First-principles data

When diffusion of the pair of substitutional Ta and a vacancy on Al sites along the (211) twin boundary in θ-CuAl2 is calculated with RPBE (remark: not checked against measurements; a lower path may exist), the migration activation energy Ea,m parallel to [01-1] is 1.26 eV, the in-plane hopping barrier perpendicular to [01-1] is 1.26 eV, the minimum migration barrier over directions, relative to the bulk value is -0.09 eV and the migration barrier in the easiest direction minus the bulk's, plus the segregation energy is -0.55 eV.